- amorphous SiO2 with 1.4 free OH per nm², ligand transfer O* + SOCl2 → O-SOCl* + Cl*, which hands Cl to a top Si atom (originally bonded to 4 O), 1.45 nm² cell: r2SCAN+rVV10 (remark: one patch of a glass that a learned potential made; the site is in a strained three-membered ring; the surface is metastable, as it has a lower form) Bader charge of the reacting Si atom at the transition state 3.25 e, Bader charge of the reacting O atom at the transition state -1.47 e, Bader charge of the reacting S atom at the transition state 1.84 e, Bader charge of the reacting Cl atom at the transition state -0.45 e